Computed values

formula, symmetry, expt., method, result
C4H16Cl4CuN6, "C2/c, monoclinic", -, HSE06, maximum absolute site-projected moment within Cu spheres 0.65 μ_B
SrNiPuO6, "C2/c, monoclinic", -, HSE06, maximum absolute site-projected moment within Pu spheres 1.29 μ_B; maximum absolute site-projected moment within Ni spheres 0.89 μ_B; maximum absolute site-projected moment within O spheres 0.18 μ_B
FeTaO4, Cmm2, "FeTaO4 (P42/mnm): ordered moment 2.96 μB (for Fe, 77 K)", HSE06, maximum absolute site-projected moment within Fe spheres 4.05 μ_B
C10H22Cl2CuN2, "C2, monoclinic", -, HSE06, maximum absolute site-projected moment within Cu spheres 0.63 μ_B
HgNbI6, C2/m, -, HSE06, maximum absolute site-projected moment within Nb spheres 0.71 μ_B
Mn3Sb2O4I4, "Cmce, orthorhombic", -, HSE06, maximum absolute site-projected moment within Mn spheres 4.06 μ_B
KHg2RuCl8, "P-1, triclinic", -, HSE06, maximum absolute site-projected moment within Ru spheres 0.75 μ_B
CsAgInBr6, "C2, monoclinic", -, HSE06, maximum absolute site-projected moment within Ag spheres 0.33 μ_B; maximum absolute site-projected moment within Br spheres 0.14 μ_B
BiCo(PO4)2, P-3m1, -, HSE06, maximum absolute site-projected moment within Co spheres 3.18 μ_B
C10H13CuN3O7, "P-1, triclinic", -, HSE06, maximum absolute site-projected moment within Cu spheres 0.75 μ_B
BaVO3, "Cm, monoclinic", -, HSE06, maximum absolute site-projected moment within V spheres 1.25 μ_B
NiF3 (nickel trifluoride), "C2/m, monoclinic", -, HSE06, maximum absolute site-projected moment within Ni spheres 0.87 μ_B
KTi2F7, "P2/m, monoclinic", -, HSE06, maximum absolute site-projected moment within Ti spheres 0.74 μ_B
Ni2GeO4, Fd-3m, "ordered moment 2.2 μB (spinel, for Ni, neutron diffraction)", HSE06, maximum absolute site-projected moment within Ni spheres 1.71 μ_B; maximum absolute site-projected moment within O spheres 0.10 μ_B
LiCoP3O9, "P212121, orthorhombic", -, HSE06, maximum absolute site-projected moment within Co spheres 2.66 μ_B
Rb3Mn2O8, R-3m, -, HSE06, maximum absolute site-projected moment within Mn spheres 0.50 μ_B
Ni2O(BO3), "Pnma, orthorhombic", -, HSE06, maximum absolute site-projected moment within Ni spheres 1.66 μ_B; maximum absolute site-projected moment within O spheres 0.23 μ_B
Sr2ReO3N, "Cmcm, orthorhombic", -, HSE06, maximum absolute site-projected moment within Re spheres 0.25 μ_B
Ba4Y2Cu5PdO14, "Pmmm, orthorhombic", -, HSE06, maximum absolute site-projected moment within Cu spheres 0.69 μ_B; maximum absolute site-projected moment within Pd spheres 0.39 μ_B; maximum absolute site-projected moment within O spheres 0.27 μ_B
BiNiCrO5, "P-1, triclinic", -, HSE06, maximum absolute site-projected moment within Ni spheres 1.71 μ_B; maximum absolute site-projected moment within Cr spheres 0.76 μ_B
Eu3MnO6, "R-3, rhombohedral", -, HSE06, maximum absolute site-projected moment within Eu spheres 6.14 μ_B; maximum absolute site-projected moment within Mn spheres 2.95 μ_B
Co2FePaO6, "R3, rhombohedral", -, HSE06, maximum absolute site-projected moment within Fe spheres 4.04 μ_B; maximum absolute site-projected moment within Co spheres 2.57 μ_B
Mn2PtO6, "P321, trigonal", -, HSE06, maximum absolute site-projected moment within Mn spheres 2.62 μ_B
Rb2CuF6, "I4/mmm, tetragonal", -, HSE06, maximum absolute site-projected moment within Cu spheres 0.52 μ_B; maximum absolute site-projected moment within F spheres 0.14 μ_B
elpasolite K2NaCrF6, -, -, HSE06, maximum absolute site-projected moment within Cr spheres 2.42 μ_B
Cs3HgMn2Br9, "R3m, rhombohedral", -, HSE06, maximum absolute site-projected moment within Mn spheres 4.55 μ_B
Sr2Co3O8, "P-1, triclinic", -, HSE06, maximum absolute site-projected moment within Co spheres 0.93 μ_B; maximum absolute site-projected moment within O spheres 0.12 μ_B
Nb2MoTe2Se4, "R3m, rhombohedral", -, HSE06, maximum absolute site-projected moment within Nb spheres 0.61 μ_B
CaRhAsO6, "P-31c, trigonal", -, HSE06, maximum absolute site-projected moment within Rh spheres 0.95 μ_B; maximum absolute site-projected moment within O spheres 0.12 μ_B
RbCrCl3, "C2/c, monoclinic", -, HSE06, maximum absolute site-projected moment within Cr spheres 3.42 μ_B
CaBiCoO5, "P21/c, monoclinic", -, HSE06, maximum absolute site-projected moment within Co spheres 2.93 μ_B; maximum absolute site-projected moment within O spheres 0.23 μ_B
SrUVO6, "P312, trigonal", -, HSE06, maximum absolute site-projected moment within V spheres 0.79 μ_B